Simulation summary

| formula | space group | case | theory | remark | result |
|---|---|---|---|---|---|
| tetragonal Zr2PdCu3In2 | P-4m2, tetragonal | Zn replacing In (Zn_In), 1 in 8 | HSE | - | density of states within about 0.4 eV of the Fermi level 0.225 states/eV per atom |
| orthorhombic YNiGa | Pnma, orthorhombic | - | HSE | - | density of states within about 0.4 eV of the Fermi level 0.505 states/eV per atom |
| hexagonal ScTaN2 | P6_3/mmc, hexagonal | Y replacing Sc (Y_Sc), 1 in 8 | SevenNet-l3i5 (machine-learned potential) | - | substitution energy 1.17 eV |
| cubic Mn12SiGe3 | Pm-3m, cubic | - | r²SCAN | doubtful: the cells may be in different spin or electronic states, so their differences needn't come from the stated change | volume 12.7 Å³/atom |